[the study of doping limits (r²SCAN, against HSE06's band edges)] yttrium heptatantalate (YTa7O19) (space group P-6c2): E_CBM − E_pin for n-type doping = 0.21 eV, Fermi-level limit for hole doping, measured upward from the top of the valence band = 1.85 eV
[GGA-PBEsol] MoSi (molybdenum silicide) (space group P4/nmm): magnetization M = 0.00 μB per atom
[a hydrogen-like model (on r²SCAN's band mass)] Al2CTe (space group I-42d), interstitial Zn atom (remark: a hydrogen-like estimate): donor level below the CBM = 0.03 eV, deepest defect transition level, from the nearer of the VBM and CBM = 0.10 eV
[r²SCAN+rVV10] CaLaN4 (calcium lanthanum nitride) (space group C2): bulk modulus B = 90 GPa